ScAl7N8 (Cm), Si_i center, an ordered alloy, with the pure elements as reservoirs by HSE06 (remark: a lower state may be missing; not converged with the cell's size; not checked against measurements) -> defect formation energy of the -1 charge state for EF at the valence band edge 11.25 eV, defect formation energy of the -2 charge state for EF at the valence band edge 15.45 eV
MgZn3Se4 (P-43m), Ca on Mg's site, an ordered alloy, in the growth that favours it most, with chemical potentials relative to the elements of -2.92 eV for Ca and -1.24 eV for Mg by r2SCAN with HSE06 band edges (remark: not checked against measurements) -> defect formation energy of the +2 charge state for EF at the valence band edge 2.11 eV, defect formation energy of the 0 charge state for EF at the valence band edge 1.16 eV, formation energy ΔEf with the Fermi level at the center of the bandgap 1.16 eV
rock salt MgO, Bi_Mg center, in the growth that favours it most, with chemical potentials relative to the elements of 0 eV for Bi and -3.81 eV for Mg by r2SCAN with HSE06 band edges (remark: not checked against measurements) -> defect formation energy of the -2 charge state for EF at the valence band edge 19.38 eV, defect formation energy of the -3 charge state for EF at the valence band edge 26.53 eV
MgZn7Se8 (F-43m), Nb_Mg center, an ordered alloy, in the growth that favours it most, with chemical potentials relative to the elements of -0.35 eV for Nb and -1.41 eV for Mg by r2SCAN with HSE06 band edges (remark: an unsure finite-size correction; not checked against measurements) -> defect formation energy of the +3 charge state for EF at the valence band edge -0.66 eV
zinc blende AlP, Er_Al center, in the growth that favours it most, with chemical potentials relative to the elements of -2.17 eV for Er and 0 eV for Al by r2SCAN with HSE06 band edges (remark: the guest's 4f shell is frozen; not checked against measurements) -> defect formation energy of the 0 charge state for EF at the valence band edge 2.17 eV, formation energy ΔEf with the Fermi level at the center of the bandgap 2.17 eV
Ga3AlP4 (P-43m), W_Al center, an ordered alloy, in the growth that favours it most, with chemical potentials relative to the elements of 0 eV for W and -0.65 eV for Al by r2SCAN with HSE06 band edges (remark: not checked against measurements) -> defect formation energy of the +3 charge state for EF at the valence band edge 2.19 eV, defect formation energy of the +2 charge state for EF at the valence band edge 1.78 eV, defect formation energy of the +1 charge state for EF at the valence band edge 1.71 eV, defect formation energy of the 0 charge state for EF at the valence band edge 2.89 eV, defect formation energy of the -1 charge state for EF at the valence band edge 4.50 eV, defect formation energy of the -2 charge state for EF at the valence band edge 7.09 eV
B4C (Cm), Pd_i center, in the growth that favours it most, with chemical potentials relative to the elements of -0.34 eV for Pd by r2SCAN with HSE06 band edges (remark: a lower state may be missing; an unsure finite-size correction; not checked against measurements) -> defect formation energy of the +2 charge state for EF at the valence band edge 4.89 eV, defect formation energy of the -4 charge state for EF at the valence band edge 20.93 eV
Mg3CdTe4 (P-43m), interstitial N, an ordered alloy, in the growth that favours it most, with chemical potentials relative to the elements of -1.03 eV for N by r2SCAN+rVV10 with HSE06 band edges (remark: a lower state may be missing; an unsure finite-size correction; not checked against measurements) -> defect formation energy of the -3 charge state for EF at the valence band edge 10.42 eV
luzonite Ga3AlAs4 (P-43m), Ru_Ga center, an ordered alloy, in the growth that favours it most, with chemical potentials relative to the elements of -0.6 eV for Ru and -0.53 eV for Ga by r2SCAN with HSE06 band edges (remark: the defect may not keep this charge in a larger cell; not checked against measurements) -> defect formation energy of the -3 charge state for EF at the valence band edge 7.68 eV
MgZnO2 (Pmc21), Ge_Zn center, an ordered alloy, in the growth that favours it most, with chemical potentials relative to the elements of 0 eV for Ge and -0.24 eV for Zn by r2SCAN with HSE06 band edges (remark: the host itself is unstable; the chemical potentials are unsure; not checked against measurements) -> defect formation energy of the +2 charge state for EF at the valence band edge -4.73 eV, defect formation energy of the 0 charge state for EF at the valence band edge 1.88 eV
rhombohedral LaAlO3, Y_Al center, in the growth that favours it most, with chemical potentials relative to the elements of -1.25 eV for Y and -0.43 eV for Al by r2SCAN with HSE06 band edges (remark: not checked against measurements) -> defect formation energy of the 0 charge state for EF at the valence band edge 2.67 eV, formation energy ΔEf with the Fermi level at the center of the bandgap 2.67 eV
InAlP2 (P-4m2), Bi on Al's site, in the growth that favours it most, with chemical potentials relative to the elements of 0 eV for Bi and -1.49 eV for Al by r2SCAN with HSE06 band edges (remark: not checked against measurements) -> defect formation energy of the +2 charge state for EF at the valence band edge 0.24 eV, defect formation energy of the +1 charge state for EF at the valence band edge 0.56 eV, defect formation energy of the 0 charge state for EF at the valence band edge 1.47 eV, defect formation energy of the -1 charge state for EF at the valence band edge 3.76 eV, defect formation energy of the -2 charge state for EF at the valence band edge 6.33 eV, formation energy ΔEf with the Fermi level at the center of the bandgap 1.47 eV